We ran PBEsol on HSE06 geometries on C on O's site next to Ti on Zr's site in monoclinic ZrO2 [P21/c] (charge -1, spin 1/2, on the O site with 4 Zr at a mean 2.21 Å, about C1 symmetry, nucleus: Zr with 6 O at 2.04 to 2.32 Å and 1 C at 2.26 Å, 2.26 Å from the atom with the most spin) (remark: hardly checked against measurements for such a metal; this charge is never the stable one; the isotropic part lacks core polarization) and found that its anisotropic component (A∥ − A_iso)/2 of the ⁹¹Zr hyperfine tensor is -5.30 MHz.